First-principles data

At the r2SCAN level, CoP (Pnma) shows a one-dimensional rms displacement of Co atoms at 0 K of 0.038 Å and a one-dimensional rms displacement of P atoms at 0 K of 0.043 Å.

At the r2SCAN level, columbite-type ZnV2O6 shows a one-dimensional rms displacement of Zn atoms at 0 K of 0.043 Å, a one-dimensional rms displacement of V atoms at 0 K of 0.037 Å and a one-dimensional rms displacement of O atoms at 0 K of 0.055 Å.

According to r2SCAN, RbPd2O3 (R-3m) has a one-dimensional rms displacement of Rb atoms at 0 K of 0.050 Å, a one-dimensional rms displacement of Pd atoms at 0 K of 0.034 Å and a one-dimensional rms displacement of O atoms at 0 K of 0.053 Å.

According to r2SCAN+rVV10, BaSb (P-6m2) has a one-dimensional rms displacement of Ba atoms at 0 K of 0.042 Å and a one-dimensional rms displacement of Sb atoms at 0 K of 0.043 Å.

At the r2SCAN level, BaNbO2N (P4mm) shows a one-dimensional rms displacement of Ba atoms at 0 K of 0.036 Å, a one-dimensional rms displacement of Nb atoms at 0 K of 0.032 Å, a one-dimensional rms displacement of O atoms at 0 K of 0.059 Å and a one-dimensional rms displacement of N atoms at 0 K of 0.058 Å.

According to r2SCAN, CaAl2Se2S2 (Cccm) has a one-dimensional rms displacement of Ca atoms at 0 K of 0.061 Å, a one-dimensional rms displacement of Al atoms at 0 K of 0.053 Å, a one-dimensional rms displacement of Se atoms at 0 K of 0.045 Å and a one-dimensional rms displacement of S atoms at 0 K of 0.054 Å.

According to r2SCAN, CsCl-type LaIn (Pm-3m) has a one-dimensional rms displacement of La atoms at 0 K of 0.043 Å and a one-dimensional rms displacement of In atoms at 0 K of 0.047 Å.

At the r2SCAN level, NiGaV3Se8 (R3m) shows a one-dimensional rms displacement of Ni atoms at 0 K of 0.046 Å, a one-dimensional rms displacement of Ga atoms at 0 K of 0.042 Å, a one-dimensional rms displacement of V atoms at 0 K of 0.045 Å and a one-dimensional rms displacement of Se atoms at 0 K of 0.042 Å.

At the r2SCAN+U level, Ca2CoNbO6 (P21/c) shows a one-dimensional rms displacement of Ca atoms at 0 K of 0.048 Å, a one-dimensional rms displacement of Co atoms at 0 K of 0.032 Å, a one-dimensional rms displacement of Nb atoms at 0 K of 0.030 Å and a one-dimensional rms displacement of O atoms at 0 K of 0.054 Å.

According to r2SCAN, AgMgF3 (Pnma) has a one-dimensional rms displacement of Ag atoms at 0 K of 0.047 Å, a one-dimensional rms displacement of Mg atoms at 0 K of 0.049 Å and a one-dimensional rms displacement of F atoms at 0 K of 0.067 Å.

At the r2SCAN+rVV10 level, KMnBi (P4/nmm) shows a one-dimensional rms displacement of K atoms at 0 K of 0.064 Å, a one-dimensional rms displacement of Mn atoms at 0 K of 0.051 Å and a one-dimensional rms displacement of Bi atoms at 0 K of 0.037 Å.

At the r2SCAN level, 8H perovskite NaBa4Ru3O12 shows a one-dimensional rms displacement of Na atoms at 0 K of 0.054 Å, a one-dimensional rms displacement of Ba atoms at 0 K of 0.038 Å, a one-dimensional rms displacement of Ru atoms at 0 K of 0.031 Å and a one-dimensional rms displacement of O atoms at 0 K of 0.061 Å.